LiMg2AlSe4 (space group I-4) | r2SCAN meta-GGA | ρ: 3.360 g/cc | mean nearest-neighbour distance: 2.461 Å | lattice parameter a: 5.806 Å | c-axis lattice parameter: 11.69 Å | mean Mg-site bond distance (CN = 4): 2.577 Å
CuAlSe2 (space group R3m) | r2SCAN+D3(BJ) | ρ: 4.810 g/cc | mean nearest-neighbour distance: 2.354 Å | lattice parameter a: 3.953 Å | c-axis lattice parameter: 19.01 Å | shortest Cu nearest-neighbor distance: 2.339 Å; vs experiment: CuAlSe2 (chalcopyrite, I-42d): density 4.7 g/cm³
LaOsGe3 (space group I4mm) | r2SCAN meta-GGA | ρ: 9.007 g/cc | mean nearest-neighbour distance: 2.575 Å | lattice parameter a: 4.452 Å | c-axis lattice parameter: 10.18 Å | mean Os-site bond distance (CN = 5): 2.434 Å
Pd10CdIn (space group C2/m) | r2SCAN meta-GGA | ρ: 11.49 g/cc | mean nearest-neighbour distance: 2.774 Å | lattice parameter a: 7.813 Å | lattice constant b: 7.977 Å | c-axis lattice parameter: 6.297 Å | β angle of the conventional unit cell: 108.0 degrees
Sr2MgAs2 (space group Cmc21) | r2SCAN meta-GGA | ρ: 4.020 g/cc | mean nearest-neighbour distance: 2.847 Å | lattice parameter a: 4.447 Å | lattice constant b: 16.83 Å | c-axis lattice parameter: 7.715 Å | average first-shell bond length around the As site: 3.028 Å
VHfCN (space group P4/nmm) | DFT (PBEsol) | ρ: 10.22 g/cc | mean nearest-neighbour distance: 2.060 Å | lattice parameter a: 3.062 Å | c-axis lattice parameter: 8.853 Å | mean Hf-site bond distance (CN = 6): 2.200 Å
AgTe2 (space group C2/c) | DFT (PBEsol) | ρ: 7.783 g/cc | mean nearest-neighbour distance: 2.902 Å | lattice parameter a: 7.204 Å | lattice constant b: 12.54 Å | c-axis lattice parameter: 7.275 Å | β angle of the conventional unit cell: 109.4 degrees
CaSc2ZrO6 (space group R3) | r2SCAN meta-GGA | ρ: 4.212 g/cc | mean nearest-neighbour distance: 2.083 Å | lattice parameter a: 5.476 Å | c-axis lattice parameter: 14.45 Å | mean Sc-site bond distance (CN = 6): 2.130 Å
AgAlF6 (space group R-3) | r2SCAN meta-GGA | ρ: 4.375 g/cc | mean nearest-neighbour distance: 1.843 Å | lattice parameter a: 4.918 Å | c-axis lattice parameter: 13.53 Å | mean Ag-site bond distance (CN = 6): 2.089 Å
ordered Na2PtSTe0.5Se0.5 (space group Cm) | DFT (PBEsol) | ρ: 5.579 g/cc | mean nearest-neighbour distance: 2.600 Å | lattice parameter a: 8.147 Å | lattice constant b: 8.918 Å | c-axis lattice parameter: 7.270 Å | β angle of the conventional unit cell: 122.0 degrees
Mn2C (space group I4/mcm) | r2SCAN meta-GGA | ρ: 7.162 g/cc | mean nearest-neighbour distance: 2.167 Å | lattice parameter a: 4.999 Å | c-axis lattice parameter: 4.523 Å | mean Mn-site bond distance (CN = 4): 2.167 Å
PtAl3 (space group Cmcm) | r2SCAN meta-GGA | ρ: 7.681 g/cc | mean nearest-neighbour distance: 2.667 Å | lattice parameter a: 7.659 Å | lattice constant b: 8.040 Å | c-axis lattice parameter: 3.877 Å | mean Pt-site bond distance (CN = 12): 2.786 Å
V3Ru (space group Pm-3n) | r2SCAN meta-GGA | ρ: 7.902 g/cc | mean nearest-neighbour distance: 2.442 Å | lattice parameter a: 4.743 Å | mean Ru-site bond distance (CN = 12): 2.651 Å
Mo2S2SeTe (space group P3m1) | rVV10 | ρ: 6.089 g/cc | mean nearest-neighbour distance: 2.528 Å | lattice parameter a: 3.351 Å | c-axis lattice parameter: 12.98 Å | mean Mo-site bond distance (CN = 6): 2.573 Å
HfPtS2Se2 (space group C2/m) | r2SCAN+rVV10 | ρ: 7.232 g/cc | mean nearest-neighbour distance: 2.489 Å | lattice parameter a: 13.69 Å | lattice constant b: 3.642 Å | c-axis lattice parameter: 6.065 Å | β angle of the conventional unit cell: 115.2 degrees
Zn2GeSiBiSb3 (space group P1) | HSE06 hybrid DFT | ρ: 5.802 g/cc | mean nearest-neighbour distance: 2.624 Å | lattice parameter a: 6.139 Å | lattice constant b: 6.179 Å | c-axis lattice parameter: 7.470 Å | mean Bi-site bond distance (CN = 4): 2.717 Å